Computed values

Ag2CuInSe4 (I-42m), (100) surface, 14.2 Å film / r2SCAN+SOC / mean density of states in a window of roughly ±0.2 eV centred on E_F 0.489 states/eV per atom
cubic antiperovskite La3AlN / MS-PBEl / mean density of states in a window of roughly ±0.4 eV centred on E_F 0.534 states/eV per atom
NaAlPo2 (I4/mcm), (101) face, 8.0 Å thin film / HSE06 / calculated direct gap E_g,dir 1.910 eV
NbPd5Al (P4/mmm), palladium-site copper (11-fold site), on 1 of 20 sublattice sites / PBEsol / mean density of states in a window of roughly ±0.4 eV centred on E_F 0.626 states/eV per atom
Ca3PdZn8 (C2/m), calcium-site sodium (16-fold site), on 1 of 9 sublattice sites / optPBE-vdW / substitution energy E_sub 0.77 eV
Ti4RhCo (P4/mmm), (110) surface, 8.5 Å film / LDA (remark: doubtful: it includes the strain energy of another functional's geometry) / surface energy σ 2.49 J m⁻²
CsAuH3 (I4/mmm), (100) surface, 9.3 Å film / PBEsol / electron affinity 2.39 eV
RhPt2ZnO6 (Cmmm), platinum-site palladium, on 1 of 6 sublattice sites / PBEsol / substitution energy E_sub 0.17 eV